## Ca4MgSn3 (space group No. 140)
DFT-r2SCAN results
modulus of elasticity in shear: 21 GPa
modulus of elasticity in tension: 53 GPa